ordered KSe₀.₂₅S₀.₇₅ (P3m1, #156) by DFT (LDA) → mean electron effective mass 0.53 m_e
AuCuAl₂Se₄ (I-4, #82) by r2SCAN+D3(BJ) → mean electron effective mass 0.13 m_e
YSbO₄ (I4₁/a, #88) by r2SCAN+D3(BJ) → mean electron effective mass 0.43 m_e
MgTiRhTl (F-43m, #216) by LDA (VWN) → mean electron effective mass 1.22 m_e